First-principles data

* triclinic Zn₂Cu₅CdAu₈ (P1̄, #2), middle dopant–dopant configuration: r²SCAN+SOC (remark: doubtful: it includes the strain energy of another functional's geometry) defect pairing energy (negative when pairing is favourable) -0.146 eV